Simulation summary

* pristine TiN(100), Mo(CO)6 adsorbed on a full inhibitor layer of pyridine (bound by pyridine → C5H4N* + ½ H2; 4.5 per nm²), less one molecule per cell,, 1.78 nm² of surface per supercell: rev-vdW-DF2//r2SCAN+rVV10 (remark: not checked against measurements; its electronic state is in doubt) molecular adsorption energy (negative if bound) -0.43 eV
* bare Ru(0001), (tert-butylimido)tris(dimethylamido)tantalum adsorbed on a full inhibitor layer of (dimethylamino)trimethylsilane (bound by SiMe3(NMe2) → SiC5H14N* + ½ H2; 1.9 per nm²), 1.57 nm² cell: rev-vdW-DF2//r2SCAN+rVV10 (remark: not checked against measurements) molecular adsorption energy (negative if bound) -0.66 eV
* clean (110) surface of tungsten, tris(methylcyclopentadienyl)yttrium adsorbed on a full inhibitor layer of (dimethylamino)trimethylsilane (bound by SiMe3(NMe2) → SiC5H14N* + ½ H2; 2.0 per nm²), 1.48 nm² of surface per supercell: r2SCAN+rVV10 (remark: not checked against measurements) molecular adsorption energy (negative if bound) -0.77 eV